Calculated properties

formula  symmetry  system  functional  result  lab value
CuInSe2  R3m  (11-20) surface, 6.1 Å film  r2SCAN  theoretical energy band gap 0.42 eV  bulk CuInSe2 (chalcopyrite, I-42d): band gap = 1.04 eV
In3PAsSb  Imm2  (010) surface, 10.9 Å film  HSE06  theoretical minimum direct band gap 1.191 eV  -